[DFT-PBEsol] CuInP2S6-type monolayer of CuGaP2Se6 in its polar form, the polar form is taken with its dipole pointing up, in an applied vertical field D/ε0, positive upward, atoms held fixed, steps are vacuum above minus below, without the applied field's own drop (remark: not checked against measurements): electrostatic potential step at -2 V/nm = -770.2 mV, electrostatic potential step at -1 V/nm = -219.3 mV, electrostatic potential step at -0.4 V/nm = 111.5 mV, electrostatic potential step at 0 V/nm = 331.8 mV, electrostatic potential step at 0.4 V/nm = 552.2 mV, electrostatic potential step at 1 V/nm = 882.7 mV